Simulation summary

## La2Pd3AgSb4 in P-4m2
r2SCAN results
D(E_F): 0.36 per eV per atom